Simulation summary

Task: estimate the r2SCAN on r2SCAN+rVV10 geometries result for an Al atom (bonded to 3 Cl, and to N of the surface) of intact adsorbed AlCl3 on clean β-Si3N4(0001) surface (0.67 nm⁻² coverage) (remark: the surface is metastable, as it has a lower form; at best metastable, as a reacted form is lower).
Answer: atoms-in-molecules (AIM) charge on Al in the ground state 2.39 e, final-state Bader charge of Al, including the core-hole charge 2.58 e and adsorbate Bader electron gain in the core-hole state (overstates charge transfer) 0.31

Q: What does DFT (r2SCAN) give for a substitutional Al impurity at the Si site (Al_Si) in nickel monosilicide (Pnma, No. 62)?
A: The partial charge on aluminum from Bader analysis is 1.99 e, the μ(Al) is 0.0 Bohr magnetons, the V_rel is 1.6 Å³, the nearest Al–Ni separation is 2.37 Å and the nearest Al–Si separation is 2.67 Å.

Task: estimate the DFT (r2SCAN) result for an Al substitutional (Al_Nb) in niobium (Im-3m, No. 229).
Answer: partial charge on aluminum from Bader analysis -0.29 e, μ(Al) 0.0 Bohr magnetons, V_rel -2.4 Å³ and nearest Al–Nb separation 2.88 Å

Q: What does DFT (r2SCAN) give for C on O's site next to Cl on O's site in alpha-Al2O3 (R-3c) (charge +1)?
A: The Bader partial charge q on one aluminum atom lying 3.7 Å from the defect center is 2.49 e, the Bader partial charge q on one oxygen atom lying 3.7 Å from the defect center is -1.66 e, the Bader partial charge q on one oxygen atom lying 3.9 Å from the defect center is -1.67 e, the Bader partial charge q on one oxygen atom lying 4.0 Å from the defect center is -1.67 e and the Bader partial charge q on one oxygen atom lying 4.5 Å from the defect center is -1.67 e.

Q: What does r2SCAN on r2SCAN+rVV10 geometries give for a surface Al atom (bonded to 6 Ni and 2 Al, and to Cl of the adsorbate; 0.2 Å above the adsorbate-free surface's top heavy atom; one of 4 alike) beside intact adsorbed WCl5 on NiAl(110) (clean surface) (1.08 nm⁻² coverage) (remark: may include a change of magnetic state)?
A: The final-state Bader charge of Al, including the core-hole charge is 0.34 e.

Q: What does DFT (r2SCAN) give for a substitutional Al impurity at the Nb site (Al_Nb) in niobium nitride Nb4N3 (I4/mmm, No. 139) (energetically preferred site among the inequivalent ones)?
A: The partial charge on aluminum from Bader analysis is 2.27 e, the μ(Al) is 0.0 Bohr magnetons, the V_rel is -3.5 Å³ and the nearest Al–N separation is 2.05 Å.

Task: estimate the DFT (r2SCAN) result for a substitutional Mg impurity at the Al site (Mg_Al) in rhombohedral perovskite lanthanum aluminate (charge -1, atom: Al with 6 O at 1.84 to 1.92 Å, 3.8 Å from the defect).
Answer: QTAIM atomic charge of Al in the ground state 2.51 e and Δq_Bader(Al) relative to the pristine bulk -0.01 e

Task: estimate the r2SCAN on r2SCAN+rVV10 geometries result for a surface Al atom (bonded to 6 Ru and 3 Al, and to 2 C of the adsorbate; 0.3 Å below the adsorbate-free surface's top heavy atom) beside reacted thiophene (rearranged) on bare RuAl(110) (coverage 1.00 per nm²) (remark: other products may be lower).
Answer: atoms-in-molecules (AIM) charge on Al in the ground state 2.12 e and final-state Bader charge of Al, including the core-hole charge 1.04 e